| Crystal | Space group | System | Functional | Remark | Result |
|---|---|---|---|---|---|
| Sc_Al at the 180° (21-30) domain wall in wurtzite AlN | - | stepped IDB* (a kink each 2½ cells), propagating through movement of those kinks, net defect charge 0, one defect in each 82 Å² of wall | r²SCAN on r²SCAN+rVV10 geometries | not checked against measurements | E_bind (defect–wall, positive when attractive) 0.068 eV; magnitude of the energy change of the defect from one domain to the other 0.000 eV |
| adsorbed Ir(CO)4 on Ir(111) | - | - | RPBE//rev-vdW-DF2 | the same calculation in rev-vdW-DF2 missed its lab check; a ligand is bound by another atom than usual; some starts fell apart, so it may be short-lived | reaction energy to form it from solid iridium and gaseous CH4, H2O and H2 6.59 eV |
| CH3CH2CH2CH3 adsorbed on Si-terminated ZrSi2(021) (axes c < a < b) | - | - | rev-vdW-DF2 | this method missed its lab check on binding energies | harmonic ΔG_ads at 200 °C, 10 Pa 0.75 eV; harmonic ΔG_ads at 300 °C, 10 Pa 0.97 eV; harmonic ΔG_ads at 400 °C, 10 Pa 1.18 eV |
| second intermediate in the aqueous cleavage of the Ge-O bond of Ge(OH)3-OSiH3 (a cluster model of SiGe's oxide) by acetic acid | - | 3 further explicit waters, etchant at 1 mol/L, associative path; at this point: adduct | ωB97M-V/SMD//B3LYP-D4 | - | Wiberg bond index (WBI) for the Ge-O bond to the departing group 0.33; net atomic charge of the germanium centre from intrinsic atomic orbitals 1.73 e; leaving-oxygen IAO charge -0.84 e |
| Si | Fd-3m | Sb substituting for Si at an undissociated screw dislocation, Burgers vector 1/2⟨110⟩, line along ⟨110⟩, core structure: glide set, reconstructed with a double period, one defect per 15.4 Å of line | r2SCAN meta-GGA | this method missed its lab check | segregation energy to the dislocation for charge state +1, sign chosen so that positive means attraction 0.28 eV |
| non-crystalline InGaZnO4 formed by cooling at 3 kelvin per picosecond | - | In atom (bonded to 6 O; 3.84 Å from the defect) at an O vacancy holding two H (charge 0; as two H on metals; the missing O was bonded to 2 In and 1 Ga; nearest metals Ga at 1.9 Å, In at 2.0 Å, In at 2.5 Å, Zn at 3.1 Å and Ga at 3.4 Å) | LAK on r²SCAN geometries | such values missed their lab check, which had only other elements; a learned potential made the glass | ¹¹⁵In C_Q 158 MHz |
| one Zn dopant at a first-layer Ru lattice site of the Ru(0001) slab | - | - | r²SCAN+rVV10 on rescaled rev-vdW-DF2 geometries | the same calculation in rev-vdW-DF2 missed its lab check on pure metals | substitution energy of Zn for Ru relative to bulk Zn and bulk Ru -0.88 eV; E_segr from a like site at 4.2 Å depth to this site (negative if exothermic) -1.29 eV |
| TiAl3-type HfGa3 | - | geometry optimized at the r²SCAN level | HSE06 + Boltzmann transport with a constant mean free path | the same calculation in r2SCAN missed its lab check; the mean Hall coefficient's sign depends on the scattering that is assumed | ordinary Hall effect (OHE) coefficient in a weak a-axis magnetic field at 295 K (negative for electrons) 2.31 ×10⁻¹⁰ m³/C; ordinary weak-field Hall coefficient at 295 K with the field along the c axis (negative for electron-like carriers) 2.32 ×10⁻¹⁰ m³/C; ordinary RH at 295 K (low-field limit, directional average, negative if electron-like) 2.32 ×10⁻¹⁰ m³/C |
| AlN | - | Ge_Al–V_N pair, ground-state configuration in each charge state | HSE06 hybrid DFT | not checked against measurements | lowest principal value of the elastic dipole tensor for q = +2, EF = E_VBM (positive = expansive) -5.7 eV; P2 (principal elastic dipole components ordered P1 ≤ P2 ≤ P3, positive = expansive), q = +2, EF = E_VBM -3.4 eV; largest elastic dipole eigenvalue at charge +2, Fermi energy at the valence-band maximum (positive if the lattice expands) 14.3 eV |
| β-phase Si3N4(0001) with surface group densities of 6.0 nm⁻² (OH) and 6.0 nm⁻² (NH) | - | reaction O-H* + HfCl4 → O-HfCl3* + HCl (first ligand exchange), lateral cell area of 1.50 nm² | transition-state theory on ωB97M-V//r²SCAN+rVV10 | r2SCAN+rVV10 missed its lab check on barriers; a lower path may exist; the products lie above the transition state | log10 k_ads→TS (k in s⁻¹) at 400 °C 3.9 |
| short-circuited Mo(110)/Pca2_1-Hf0.5Zr0.5O2(001)/Mo(110) heterostructure | - | 8 cation planes thick, ordered alloy, bcc Mo strained to fit the film, abrupt single-domain model, polarization counted from cubic fluorite, with 1/2 O removed for each outermost cation at its top interface, polarized toward the top interface | RPBE on r²SCAN+rVV10 geometries | the same calculation in HSE06 missed its lab check | n-type Schottky barrier with polarisation pointing away from the interface 1.40 eV; electron Schottky barrier height with polarization pointing toward the interface 0.85 eV; p-type SBH (polarization away from the interface) 2.75 eV; Schottky barrier for holes ΦBp (P toward the contact) 3.31 eV |
| Y3Ni6Al2 | Im-3m | geometry optimized at the r²SCAN level | LAK + Boltzmann transport with a constant mean free path | the same calculation in r2SCAN missed its lab check; the mean Hall coefficient's sign depends on the scattering that is assumed | ordinary RH at 295 K (low-field limit, negative if electron-like) 7.17 ×10⁻¹⁰ m³/C |
| crystal-to-vapor transition 1/4 Ta4F20 → TaF5 | - | 1 formula unit per primitive cell of the C2/m molecular crystal | PBE0-D4//rev-vdW-DF2 | the same calculation in rev-vdW-DF2 missed its lab check on differences between like compounds | electronic sublimation energy (no vibrational corrections) 89.5 kJ/mol; ΔH_sub(298 K) 84.8 kJ/mol |
| *SiHN(CH3)2 → *SiN(CH3)2 + *H on the Co/Si-terminated CoSi(100) facet | - | - | r²SCAN+rVV10//rev-vdW-DF2 | the same calculation in rev-vdW-DF2 missed its lab check; the slab's lower magnetic state isn't used; the top lies below the separated reactants or products | activation energy (Ea) relative to the adsorbed reactant state 0.41 eV |
| monoanion [Sb(HPO4)(OH)2(H2O)]⁻ in water solution | - | seesaw, singlet, ligand bound by 1 phosphoryl O, protonated at phosphoryl O; ligand, in any protonation state: phosphate | B3LYP-D4/C-PCM with no outer waters | - | highest ν_harm 3828 cm⁻¹ |
| (0001) surface of graphite | - | one impact of a neutral 14 eV Ar atom, incident axis tilted 60° from the surface normal, two top-layer C atoms 1.74 and 1.03 Å off axis, slab T = 0 K, at the time step of largest force on the projectile | PBEsol on r²SCAN geometries | not checked against measurements; one trajectory, not a mean | potential energy referenced to the undisturbed surface and a distant projectile 2.29 eV |